Calculated properties

1. 4H-SiC in P63mc, Au on C's site, on the 2b site with 4 Si neighbours at a mean 1.88 Å: DD-RSH-CAM (remark: spin-orbit coupling matters here, and is left out; less sure for a partly filled d or f shell) ε(0/−) − Ev 2.94 eV, Ec − ε(0/−) 0.40 eV